LaPtSi3 (Fmm2, orthorhombic) was studied in HISS, where its average volume per atom equals 18.1 A^3/atom.